| formula | method | remark | adsorption energy (negative if bound) [eV] | formation energy (against CH4(g), NH3(g) and H2(g)) [eV] |
|---|---|---|---|---|
| adsorbed CH₃C(CH₃)NH on Si-terminated TaSi₂(101̄2) | optB88-vdW//rev-vdW-DF2 | the same calculation in rev-vdW-DF2 missed its lab check | -1.79 | 1.30 |